Calculated properties

Calculations on the Al(Ti)-V(O) complex in rutile titanium dioxide in P4₂/mnm (charge 0, spin 1/2, about C1 symmetry, nucleus: Ti with 6 O at 1.99 to 2.08 Å, with the most spin) with PBEsol on HSE06 geometries (remark: hardly checked against measurements for such a metal; much of the isotropic part may be the PAW potential's error; the orbital term is left out, and may be large) yield an A_iso(⁴⁷Ti) of 13.7 MHz.